Simulation summary

Calculations on Pnma LaBO3(101) on Fm-3m PbSe(100) with r2SCAN+rVV10 with HSE06 band edges yield a valence offset (film less substrate) of -3.22 eV and a conduction offset (film less substrate) of 3.20 eV.
With r2SCAN+rVV10 with HSE06 band edges, we obtain for the cubic MgS (100)/tetragonal HfO2 (001) interface a valence offset (film less substrate) of 2.21 eV and a conduction offset (film less substrate) of -0.260 eV.
With r2SCAN+rVV10 with HSE06 band edges, we obtain for P-3m1 MgCl2(0001) on P3121 GaPO4(0001) a valence offset (film less substrate) of -0.669 eV and a conduction offset (film less substrate) of -0.380 eV.
Calculations on P4/nmm NdOCl(001) on P42/nmc ZrO2(001) with r2SCAN+rVV10 with HSE06 band edges (remark: 4f levels left out) yield a valence offset (film less substrate) of 0.618 eV and a conduction offset (film less substrate) of 0.865 eV.
With r2SCAN+rVV10 with HSE06 band edges, we obtain for the cubic CaF2 (110)/tetragonal ZnSnP2 (100) interface, fit 2 a valence offset (film less substrate) of -3.19 eV and a conduction offset (film less substrate) of 4.59 eV.
Calculations on the cubic RbMnF3 (111)/tetragonal LuVO4 (110) interface with r2SCAN+rVV10 with HSE06 band edges yield a valence offset (film less substrate) of 1.75 eV and a conduction offset (film less substrate) of 2.81 eV.
With r2SCAN+rVV10 with HSE06 band edges, we obtain for the cubic ScF3 (110)/rhombohedral CaSnF6 (01-12) interface a valence offset (film less substrate) of -0.265 eV and a conduction offset (film less substrate) of 0.557 eV.
Calculations on Pca21 HfO2(100) on Pnna GeAsSe(001) with r2SCAN+rVV10 with HSE06 band edges yield a valence offset (film less substrate) of -1.85 eV and a conduction offset (film less substrate) of 1.91 eV.
Calculations on Fm-3m LiCl(100) on R-3c RhF3(01-12) with r2SCAN+rVV10 with HSE06 band edges yield a valence offset (film less substrate) of 0.658 eV and a conduction offset (film less substrate) of 5.35 eV.
With r2SCAN+rVV10 with HSE06 band edges, we obtain for the trigonal SnS2 (0001)/tetragonal CuAlS2 (101) interface a valence offset (film less substrate) of -1.15 eV and a conduction offset (film less substrate) of -2.00 eV.
With r2SCAN+rVV10 with HSE06 band edges, we obtain for the cubic Y2O3 (110)/cubic C (100) interface a valence offset (film less substrate) of -2.37 eV and a conduction offset (film less substrate) of -1.99 eV.
With r2SCAN+rVV10 with HSE06 band edges, we obtain for the cubic PbF2 (111)/monoclinic Bi2Se3O10 (100) interface a valence offset (film less substrate) of 0.766 eV and a conduction offset (film less substrate) of 1.50 eV.
With r2SCAN+rVV10 with HSE06 band edges, we obtain for the rhombohedral Al2O3 (01-12)/orthorhombic BeSiN2 (010) interface a valence offset (film less substrate) of -1.67 eV and a conduction offset (film less substrate) of 0.0234 eV.
With r2SCAN+rVV10 with HSE06 band edges, we obtain for the monoclinic La2SiO5 (10-1)/monoclinic As2Te3 (001) interface a valence offset (film less substrate) of -2.69 eV and a conduction offset (film less substrate) of 2.89 eV.
Calculations on the trigonal Sm2O2S (0001)/orthorhombic BaTiO3 (100) interface with r2SCAN+rVV10 with HSE06 band edges (remark: 4f levels left out) yield a valence offset (film less substrate) of 1.03 eV and a conduction offset (film less substrate) of 1.44 eV.
Calculations on the cubic ZnTe (110)/rhombohedral Al2O3 (0001) interface with r2SCAN+rVV10 with HSE06 band edges yield a valence offset (film less substrate) of 2.62 eV and a conduction offset (film less substrate) of -3.54 eV.